DFT results

r2SCAN+rVV10 run on CsAgTe(1 1 -2) (P-1) finished: surface energy = 0.29 J/m²
DFT (r2SCAN) run on Ba2AgScO4(1 0 1) (P4/mmm) finished: surface energy = 0.85 J/m²
r2SCAN+rVV10 run on Mg3Te2Se(1 0 1) (Cc) finished: surface energy = 0.51 J/m²
DFT (r2SCAN) run on BePtBr6(1 0 0) (P1) finished: surface energy = 0.03 J/m²
r2SCAN+rVV10 run on Mg10Sb2Te7(1 0 1) (I-4m2) finished: surface energy = 0.50 J/m²
DFT (r2SCAN) run on Hf3ZrO8(1 -1 1) (P1), another cut (remark: may be polar) finished: surface energy = 1.64 J/m²
DFT (r2SCAN) run on TmV17B36(0 2 3) (Cmmm) finished: surface energy = 2.58 J/m²
DFT (r2SCAN) run on Ta2MnAl3 (P63/mmc), (20-21) surface finished: surface energy = 2.11 J/m²
DFT (r2SCAN) run on ScRh2Ga(1 0 0) (Fm-3m) finished: surface energy = 2.13 J/m²
DFT (r2SCAN) run on Ru3B2(0001) (P-62m) finished: surface energy = 2.65 J/m²
DFT (r2SCAN) run on TlCu3Al4O12(4 1 1) (Im-3) (remark: may be polar) finished: surface energy = 1.70 J/m²
DFT (r2SCAN) run on ZrPd6Zn(1 1 0) (P4/mmm) finished: surface energy = 1.78 J/m²
DFT (r2SCAN) run on Ti3NbGaGe7(0 1 0) (C2) finished: surface energy = 1.41 J/m²
DFT (r2SCAN) run on Nd3Ni6Si2(1 1 0) (Im-3m), no spin finished: surface energy = 1.36 J/m²
r2SCAN+rVV10 run on Y2SeS2 (Immm), (103) surface finished: surface energy = 0.69 J/m²
r2SCAN+rVV10 run on YInS2(0001) (P63/mmc) finished: surface energy = 0.22 J/m²